{"formula": "CdTl2Se2O6", "sg": "#166", "case": "cell parameters taken from K2CdSe2O6", "xc": "revTPSS", "harmonic mean of the directional hole effective masses [m0]": 1.455}
{"formula": "Zn5S4Se", "sg": "#160", "case": "under uniaxial strain of -2.25% in the [11-20] direction", "xc": "PBE", "harmonic mean of the directional hole effective masses [m0]": 0.397, "energy relative to the unstrained structure [meV per atom]": 3.049, "uniaxial stress (tension positive) [GPa]": -2.004}
{"formula": "Mg2SrPAs", "sg": "#99", "xc": "RPBE", "harmonic mean of the directional hole effective masses [m0]": 0.603}
{"formula": "AlGaPSb", "sg": "#25", "xc": "PBEsol", "remark": "doubtful: the gap is so narrow that the bands may be inverted", "harmonic mean of the directional hole effective masses [m0]": 0.151}
{"formula": "Al2PSb", "sg": "#160", "xc": "r2SCAN", "harmonic mean of the directional hole effective masses [m0]": 0.243}
{"formula": "SiGe", "sg": "#156", "case": "+2% isotropic strain within the (10-10) plane", "xc": "PBE", "remark": "doubtful: the gap is so narrow that the bands may be inverted", "harmonic mean of the directional hole effective masses [m0]": 0.077}
{"formula": "Ga2YN3", "sg": "#63", "xc": "r2SCAN", "harmonic mean of the directional hole effective masses [m0]": 0.381}
{"formula": "Pb2CsCl5", "sg": "#140", "xc": "PBEsol+D3", "harmonic mean of the directional hole effective masses [m0]": 1.652}
{"formula": "InAsO4", "sg": "P3121", "xc": "mBJ", "remark": "doubtful", "harmonic mean of the directional hole effective masses [m0]": 5.091}
{"formula": "NbTaNa2O6", "sg": "#146", "case": "+1.5% isotropic strain within the (0001) plane", "xc": "AM05", "remark": "doubtful", "harmonic mean of the directional hole effective masses [m0]": 2.829}
{"formula": "YAuK2Cl6", "sg": "#225", "case": "cell parameters taken from K2AuSbCl6", "xc": "r2SCAN", "harmonic mean of the directional hole effective masses [m0]": 0.849}
{"formula": "Os4GeSi3", "sg": "R3", "case": "-3% biaxial strain in the (11-20) plane", "xc": "PBEsol", "remark": "doubtful: the gap is so narrow that the bands may be inverted", "harmonic mean of the directional hole effective masses [m0]": 1.110}
{"formula": "AlGaSe3", "sg": "#31", "xc": "PBE+D3(BJ)", "harmonic mean of the directional hole effective masses [m0]": 0.915}
{"formula": "sodium tetrathiostannate (Na4SnS4)", "sg": "#114", "case": "under uniaxial strain of -1% in the [110] direction", "xc": "PBE", "harmonic mean of the directional hole effective masses [m0]": 1.035, "energy relative to the unstrained structure [meV per atom]": 0.322, "uniaxial stress (tension positive) [GPa]": -0.295}
{"formula": "ZrHfGe2Se8", "sg": "#3", "xc": "PBE", "harmonic mean of the directional hole effective masses [m0]": 1.568}
{"formula": "Sn2PbBaO6", "sg": "#38", "case": "+0.5% isotropic strain within the (001) plane", "xc": "r2SCAN", "harmonic mean of the directional hole effective masses [m0]": 1.437, "energy relative to the unstrained structure [meV per atom]": 0.684, "average in-plane stress (σ_xx + σ_yy)/2 (tensile > 0) [GPa]": 1.560}
{"formula": "HfZrO4", "sg": "Pmmn", "xc": "PBE", "remark": "doubtful", "harmonic mean of the directional hole effective masses [m0]": 1.183}
{"formula": "Sn3BaO4", "sg": "#8", "xc": "r²SCAN+rVV10", "harmonic mean of the directional hole effective masses [m0]": 1.209}
{"formula": "MgCaAsBr", "sg": "#25", "xc": "PBEsol", "harmonic mean of the directional hole effective masses [m0]": 1.900, "VRH shear modulus G [GPa]": 4.69, "VRH Young's modulus [GPa]": 13.13, "Poisson's ratio (Hill)": 0.399, "longitudinal sound speed in the polycrystalline material [km s⁻¹]": 3.110}
{"formula": "NbTaLi2O6", "sg": "#146", "case": "at a pressure of 4 GPa", "xc": "WC", "harmonic mean of the directional hole effective masses [m0]": 2.463}
{"formula": "ZnHfO3", "sg": "R3c", "case": "+4.5% shear strain between [11-20] and [0001]", "xc": "optB88-vdW", "remark": "doubtful", "harmonic mean of the directional hole effective masses [m0]": 2.071}
{"formula": "barium aluminum tantalate (Ba2AlTaO6)", "sg": "#123", "case": "under +5.4% shear between [100] and [001]", "xc": "PBE", "remark": "doubtful", "harmonic mean of the directional hole effective masses [m0]": 1.519}
{"formula": "lutetium tantalate (LuTaO4)", "sg": "#115", "xc": "mBJ", "harmonic mean of the directional hole effective masses [m0]": 1.742}
{"formula": "AlInSc2O6", "sg": "#187", "xc": "PBEsol", "harmonic mean of the directional hole effective masses [m0]": 1.288}
{"formula": "Ge3Si3N8", "sg": "#9", "xc": "PBE", "remark": "doubtful", "harmonic mean of the directional hole effective masses [m0]": 1.393}
{"formula": "AlInO3", "sg": "#161", "xc": "PBE", "remark": "doubtful", "harmonic mean of the directional hole effective masses [m0]": 2.648}
{"formula": "BiSbTe3", "case": "two-dimensional crystal, both in-plane lattice constants changed by +3%", "xc": "PBEsol", "remark": "doubtful", "harmonic mean of the directional hole effective masses [m0]": 0.338}
{"formula": "Sn3MgO4", "sg": "#99", "xc": "LDA", "harmonic mean of the directional hole effective masses [m0]": 1.166}
{"formula": "GeSi5C6", "sg": "#156", "case": "at a pressure of 2 GPa", "xc": "GFN1-xTB (tight binding)", "harmonic mean of the directional hole effective masses [m0]": 1.052}
{"formula": "Sn3GeSi2N8", "sg": "#6", "xc": "PBEsol", "remark": "doubtful", "harmonic mean of the directional hole effective masses [m0]": 2.236}
{"formula": "Mg2GeSiN4", "sg": "Pc", "case": "-1.5% uniaxial strain along [010]", "xc": "PBE", "harmonic mean of the directional hole effective masses [m0]": 1.721, "energy relative to the unstrained structure [meV per atom]": 1.827, "uniaxial stress (tension positive) [GPa]": -3.287}
{"formula": "Au3TlS2", "sg": "#12", "xc": "PBEsol", "harmonic mean of the directional hole effective masses [m0]": 0.967}